At the BEEF-vdW level, the neutral Ga_Mg defect in hexagonal GaV4MgC2 (space group P-6m2) (supercell size: 32 atoms) shows a density of states within about 0.4 eV of the Fermi energy of 0.616 states/eV per atom.
According to r²SCAN+SOC, a (001)-oriented surface of monoclinic In5Ir2 (space group C2/c) (3.8 Å thin film) has a workfunction of 4.1 eV.
At the r2SCAN meta-GGA level, the (010) surface of RbH2OF (space group Pnma) (6.2 Å film) (remark: doubtful: it includes the strain energy of another functional's geometry) shows a surface energy σ of 0.3 J m-2.
According to r²SCAN+SOC, the Sn_Sb defect (site 1 of 2) in trigonal Ga4PAs2Sb (space group P3m1) (on 1 of 6 sublattice sites) (remark: doubtful: it includes the strain energy of another functional's geometry) has a substitution energy E_sub of 0.6 eV.
According to r2SCAN meta-GGA, the Cl_F defect (site 2 of 6) in triclinic Rh2BaF12 (space group P-1) (on 1 of 24 sublattice sites) has a total magnetization of the cell of 8 μ_B and a maximum atom-resolved spin moment of 1.058 μ_B.
At the r²SCAN+rVV10 level, the Ir_Te defect (6-fold site) in rhombohedral Te4O9 (space group R-3) (on 1 of 16 sublattice sites) (remark: doubtful) shows a substitution energy E_sub of 2.2 eV.
According to DFT (PBEsol), rhombohedral VTiZr2C4 (space group R3m) has a lowest ω_opt(Γ) (< 0 if imaginary) of 140.4 1/cm.
At the r2SCAN meta-GGA level, tetragonal AlCu3Ca2Ge4 (space group P-4m2) shows a density of states within about 0.4 eV of the Fermi energy of 0.273 states/eV per atom.
At the DFT (PBEsol) level, the (010) surface of CaTa2O6 (space group C2/m) (5.7 Å film) shows a surface energy σ of 1.1 J m-2.
At the DFT (PBEsol) level, La3Pt2Si4 (space group C2/m) shows a lowest ω_opt(Γ) (< 0 if imaginary) of 64.21 1/cm.
At the optB88-vdW level, monoclinic SnGeSi2Se8 (space group C2) shows a calculated widest band gap in the vicinity of the Fermi level of 1.678 eV and a calculated HOMO-LUMO gap of 1.678 eV.
At the HSE03 level, a (010) surface slab of Rh2Ti (thickness ~12 Å, Hf replacing the outermost Ti atoms) shows a calculated energy gap of 0.0 eV.